According to DFT (r2SCAN), K2U3O8(SeO3)2 (P-1) has a volume of 17.3 Å³ per atom. According to DFT (r2SCAN), Ti8C3N (P63mc) has a volume of 13.0 Å³ per atom. At the r²SCAN+rVV10 level, CsIn4Br5 (I4/mmm) shows a volume of 37.8 Å³ per atom. According to r²SCAN+rVV10, TlIrO3 (R-3) has a volume of 15.4 Å³ per atom.